Simulation summary

Crystal & Case & Method & Remark & Base-10 logarithm of the TiN(100)-to-SiO$_{2}$ uptake rate ratio at 250 °C & Base-10 logarithm of the TiN(100)-to-SiO$_{2}$ uptake rate ratio at 400 °C & Base-10 logarithm of the TiN(100)-to-SiO$_{2}$ uptake rate ratio at 550 °C \\
\hline
TiN(100) (bare) versus OH-terminated a-SiO$_{2}$ at 4.1 per nm² & initial uptake of MoCl5 after the inhibitor 1,3-dimethylimidazol-2-ylidene (100 Pa; a full layer wherever it stays), p$_{precursor}$ = 10 Pa & transition-state theory on optB88-vdW//r2SCAN+rVV10 (no better than guessing on published processes) & r2SCAN+rVV10 missed its lab check on sticking probabilities; first steps on ideal surfaces, not a film's selectivity; one patch of a glass that a learned potential made; the slab has a lower form; this approach missed its lab check on selectivity; uptake on SiO2 may be too low; uptake on TiN(100) may be too high & 0.0 & 0.4 & 1.0 \\